PBE0-D3(BJ)//ωB97X-D3(BJ) gives the gas-phase dissociative ionization e⁻ + PHMe2 → PMe2⁺ + H + 2 e⁻ (remark: not checked against measurements) a reaction threshold energy from thermochemistry at 0 K of 11.21 eV.
transition-state theory on r2SCAN+rVV10 predicts that bis(ethylcyclopentadienyl)ruthenium adsorbed on a full inhibitor layer of 3-hexyne (bound by hexyne → C6H9* + ½ H2; 3.4 per nm²), less one molecule per cell, on W (110), bare (1.48 nm² cell, gas at 10 Pa) (remark: not checked against measurements; with estimated vibrations) has a log10 θ_mol,eq (fractional, non-reactive) at 250 °C of -6.6.